Computed values

compound; symmetry; method; remark; ΔE_mix vs. P21/m ZrS3 and P21/m ZrTe3 [meV/atom]
ZrTeS2; Pm, #6; HSE06+D3(BJ); doubtful: it includes the strain energy of another functional's geometry; 93.08